- Co$_{2}$GeSi$_{3}$ [Pn$\bar{3}$m, no. 224]: r²SCAN+rVV10 (remark: doubtful: it includes the strain energy of another functional's geometry) ΔE$_{f}$ -0.3 eV per atom
- CoRu$_{2}$Si [F$\bar{4}$3m, no. 216]: r2SCAN ΔE$_{f}$ -0.1 eV per atom